First-principles data

Q: What does DFT-PBEsol give for FePd2 (Pnma)?
A: The magnetic moment is 1.3 μ_B/atom.

Task: estimate the DFT-PBEsol result for Ca₂La₃YO₈ (Amm2, No. 38).
Answer: lowest photon energy hν with α ≥ 10 μm⁻¹ 4.223 eV, 589 nm reflectivity 15.76 %, real part of the complex refractive index at 589 nm 2.316, Im(ñ) at 589 nm 0.000, real part of the complex refractive index at 193 nm 2.376 and Im(ñ) at 193 nm 1.367

Q: What does GW (G0W0@HSE06) give for Cs₃RhH₆ (Fm-3m, No. 225)?
A: The theoretical bandgap is 4.8 eV.

Q: What does DFT-r2SCAN give for Bi₂STe₂ (Cm, No. 8) (remark: doubtful: it includes the strain energy of another functional's geometry)?
A: The enthalpy of formation is -0.2 eV/atom.

Task: estimate the DD-PBE0 result for C₆H₈N₁₀O₁₀ (P-1, No. 2).
Answer: theoretical bandgap 5.0 eV

Task: estimate the rVV10 result for C₁₈H₁₆S₂ (P2₁/c, No. 14) (at 3 GPa) (remark: doubtful: the cell isn't fully relaxed).
Answer: hole eff. mass (directional harmonic avg.) 2.910 m_0

Task: estimate the DFT-PBEsol result for FeCoPtPd (Pmmm, No. 47).
Answer: near-Fermi-level density of states (DOS, window half-width ≈ 0.2 eV) 0.749 states/eV per atom, mean carrier speed at the Fermi energy 3.495 10⁵ m/s, spin polarisation in the vicinity of the Fermi level -51.89 %, maximum site-projected spin moment 2.985 Bohr magnetons and M_orb for the most magnetic atomic species 0.066 Bohr magnetons

Task: estimate the DFT-PBEsol result for Rh₃Ag₂In (P4/mmm, No. 123).
Answer: theoretical bandgap 0.0 eV

Q: What does DFT-PBEsol give for Ru2Cu7Al3 (I-4m2) (+2% biaxial strain in the (001) plane)?
A: The near-Fermi-level density of states (DOS, window half-width ≈ 0.4 eV) is 0.456 states/eV per atom, the maximum site-projected spin moment is 0.001 Bohr magnetons, the strain energy E_s is 1.903 meV per atom and the mean in-plane stress (negative in compression) is 0.924 GPa.

Q: What does DFT-HSE06 give for BaSn₂O₃ (C2/c, No. 15) (at 0.5 GPa)?
A: The length of lattice vector a is 5.688 angstrom, the b-axis lattice constant is 10.81 angstrom, the unit cell dimension c is 8.103 angstrom, the ρ is 5.639 g/cm3, the mean nearest-neighbour distance is 2.156 angstrom and the shortest Sn–neighbor distance in the first coordination shell is 2.045 angstrom.

Task: estimate the DFT-PBEsol result for V₃Mo₃Ge₂ (Pmm2, No. 25).
Answer: near-Fermi-level density of states (DOS, window half-width ≈ 0.2 eV) 0.413 states/eV per atom

Task: estimate the HSEsol result for C24H14N2O2S2 (P21/c) (remark: doubtful).
Answer: electron effective mass m* 4.30 m_0